Simulation summary

* orthorhombic NbPSe [No. 71]: GGA-PBEsol mass density 6.60 g/cm3, energy above the convex hull of competing phases 27 meV per atom, density of states at the Fermi energy 0.44 per eV per atom
* W17O47 [P2/m]: r²SCAN mass density 7.49 g/cm3, energy above the convex hull of competing phases -2 meV per atom, crystal binding energy relative to isolated atoms 6.51 eV/atom, density of states at the Fermi energy 0.17 per eV per atom
* orthorhombic Bi2Cs2InNa [No. 72]: r2SCAN+rVV10 mass density 5.61 g/cm3, energy above the convex hull of competing phases -44 meV per atom, crystal binding energy relative to isolated atoms 2.31 eV/atom
* orthorhombic S4SbSc5 [No. 71]: r²SCAN mass density 4.10 g/cm3, energy above the convex hull of competing phases 81 meV per atom, crystal binding energy relative to isolated atoms 5.30 eV/atom, density of states at the Fermi energy 0.50 per eV per atom